DFT results

r2SCAN run on O-substituted 4H-SiC (P63mc, 6.25% of Si atoms replaced, dopant density 3.0×10²¹ cm⁻³), charge-neutral periodic doping, quasicubic site bonded to 4 carbon atoms, cell fixed to the undoped r2SCAN lattice, dopant site symmetry m, no spin-orbit interaction (remark: not checked against measurements; the structure may be peculiar to so small a cell; another form is close in energy, and other methods may prefer it; one dopant per cell can't show mixed charge states) finished: number of free carriers per dopant atom in the host bands = 0.00
HSE06 on r2SCAN geometries run on InGaZnO4 in the R3m structure with 25% Sn occupancy of the Zn positions (dopant density 3.1×10²¹ cm⁻³), gallium and zinc occupying different crystal layers, neutral dopant superlattice, r2SCAN cell parameters of the undoped host, site symmetry m (Cs), SOC excluded (remark: not checked against measurements; the host is distorted throughout the cell; another form is close in energy, and other methods may prefer it; one dopant per cell can't show mixed charge states) finished: number of free carriers per dopant atom in the host bands = 0.00
r2SCAN on r2SCAN+rVV10 geometries run on 2H-MoTe2 (space group P63/mmc) doped with 1.6×10²¹ cm⁻³ fluorine occupying 6.25% of the tellurium sites, bulk, neutral dopants in a periodic supercell, pristine r2SCAN+rVV10 lattice constants, 3m site symmetry, SOC neglected (remark: not checked against measurements; another form is close in energy, and other methods may prefer it; one dopant per cell can't show mixed charge states) finished: number of free carriers per dopant atom in the host bands = 0.00
LAK on r2SCAN geometries run on F-43m InP with [Tl_In] = 1.2×10²¹ cm⁻³ (6.25% of In sites), neutral dopants in a periodic supercell, lattice constants fixed at the undoped r2SCAN+rVV10 values, without SOC (remark: not checked against measurements) finished: number of free carriers per dopant atom in the host bands = 0.00